DFT results

We ran r2SCAN+rVV10 on Tl5Mg3Cl12 (P-62m, hexagonal) and found that its formation energy per atom is -1.6 eV atom⁻¹.
When K2MgPu3O12 (P-1, triclinic) is calculated with r2SCAN, the conduction-band effective mass is 7.00 m_0.
When C6H10INO2 (P-1) is calculated with r2SCAN + spin-orbit coupling, the r2SCAN gap with SOC is 3.86 eV.
We ran r2SCAN on MnCoB (Fmmm, orthorhombic) and found that its average Bader volume per Mn atom is 9.4 Å^3, its average Bader volume per Co atom is 10.0 Å^3 and its average Bader volume per B atom is 7.9 Å^3.
We ran r2SCAN on Ti4GeN2 (Cmcm) and found that its ρλ along the worst axis is 35.8 ×10⁻¹⁶ Ω m².
We ran r2SCAN on AgHfO(AsO4) (C2/c) and found that its linear pressure coefficient of E_g is -30.9 meV/GPa, its calculated band-gap deformation potential dE_g/d ln V is 2.25 eV, its calculated direct-gap volume deformation potential a_V is 2.25 eV and its bulk modulus under hydrostatic loading is 72.9 GPa.
When Nd3WO6(BO3) (P63, hexagonal) is calculated with r2SCAN, the valence-band hole effective mass within the ab plane is 14 m_0 and the effective mass of holes in the c direction is 2.1 m_0.
When LaNiPdSb2 (P4/nmm, tetragonal) is calculated with r2SCAN, the magnitude of e²qQ/h at the Ni site is 0.963 MHz and the highest pure quadrupole resonance frequency of nickel is 0.481 MHz.